Computed values

Within r2SCAN+rVV10, C₉H₅NO₃ (space group No. 60) is found to have an average Bader volume per C atom of 9.2 Å^3, an average Bader volume per H atom of 5.7 Å^3, an average Bader volume per O atom of 19.1 Å^3 and an average Bader volume per N atom of 11.0 Å^3.
Within HSE06, Li₃HF₂ (space group No. 156) is found to have a calculated direct band gap of 7.00 eV and a calculated band gap with SOC of 6.06 eV.
PuNpSc₂O₈ (space group No. 65) was studied in r2SCAN, where its ΔE_hull equals 68 meV per atom, its crystal binding energy relative to isolated atoms equals 6.65 eV atom⁻¹ and its volumetric mass density equals 7.27 g/cm³.
DyCuPb (space group P63mc) was studied in r2SCAN, where its bulk elastic modulus equals 79 GPa.